Within r2SCAN+rVV10, a-As₀.₃₂Se₀.₃₁S₀.₁₉Ge₀.₁₈ (remark: a learned potential made the glass; this method failed its lab check; its conductivities tend to be low) is found to have a Allen-Feldman thermal conductivity at 300 K of 0.159 W/(m K) and a thermal diffusivity at 300 K of 0.115 mm²/s.